crystal	space group	case	theory	result
trigonal Bi6Te5Se	P3m1	[1-100] axis strained uniaxially by -2%	LDA	E_strain 2.248 meV per atom; σ (uniaxial, tension positive) -1.106 GPa
tetragonal HfNbO4	P-4m2	[100] axis strained uniaxially by +0.75%	PET-OMat-S (machine-learned potential)	E_strain 0.510 meV per atom; σ (uniaxial, tension positive) 1.848 GPa
wurtzite CuI	P63mc	+1% uniaxial strain along [0001]	GFN1-xTB (tight binding)	E_strain 0.629 meV per atom; σ (uniaxial, tension positive) 0.680 GPa
trigonal Mg2ZnO3	P-3m1	biaxially strained by +2% in the (0001) plane	r²SCAN	E_strain 6.467 meV per atom; average in-plane normal stress (+ tensile, − compressive) 4.447 GPa
orthorhombic PtPdGeSi	Pmn21	[001] axis strained by +2%, remaining dimensions unchanged	PET-OMat-S (machine-learned potential)	E_strain 3.803 meV per atom; σ (uniaxial, tension positive) 3.729 GPa
monoclinic ordered Ge0.5Si2.5N4	Pm	[001] axis strained uniaxially by -1.2%	GFN1-xTB (tight binding)	E_strain 1.129 meV per atom; σ (uniaxial, tension positive) -2.590 GPa
rhombohedral CSi7	R3	[11-20] axis strained uniaxially by -1.5%	MACE-MPA-0 (machine-learned potential)	E_strain 0.840 meV per atom; σ (uniaxial, tension positive) -1.129 GPa
Fe2CoNi2	R-3m	-1.5% biaxial strain in the (0001) plane	MEAM (force field)	E_strain 5.899 meV per atom; average in-plane normal stress (+ tensile, − compressive) -5.738 GPa
rhombohedral Al2O3	R-3	biaxially strained by -3% in the (0001) plane	rigid-ion Morse (force field)	E_strain 32.71 meV per atom; average in-plane normal stress (+ tensile, − compressive) -21.22 GPa
orthorhombic Pb2TiSnO6	Amm2	under +6.75% shear between [001] and [010]	GGA-PBE	E_strain 10.11 meV per atom; shear stress τ 3.629 GPa
rhombohedral YSc4In2N7	R3m	biaxially strained by -3% in the (11-20) plane	PET-OMAD-S (machine-learned potential)	E_strain 28.45 meV per atom; average in-plane normal stress (+ tensile, − compressive) -13.18 GPa
w-InN	-	[1-100] axis strained uniaxially by +0.75%	LDA	E_strain 0.476 meV per atom; σ (uniaxial, tension positive) 1.176 GPa
monoclinic In4AsPSb2	Pm	[100] axis strained uniaxially by +2%	GGA-PBE	E_strain 1.653 meV per atom; σ (uniaxial, tension positive) 0.847 GPa
rhombohedral Li9P2N	R-3m	biaxially strained by +3% in the (10-10) plane	MACE-MPA-0+D3(BJ) (machine-learned potential)	E_strain 7.519 meV per atom; average in-plane normal stress (+ tensile, − compressive) 2.646 GPa
tetragonal Ca2ScVO6	I4/m	biaxially strained by -1% in the (001) plane	GGA-PBE	E_strain 2.078 meV per atom; average in-plane normal stress (+ tensile, − compressive) -2.731 GPa
rhombohedral HgZnSSe	R3m	biaxially strained by +1% in the (0001) plane	Stillinger-Weber (force field)	E_strain 1.683 meV per atom; average in-plane normal stress (+ tensile, − compressive) 1.137 GPa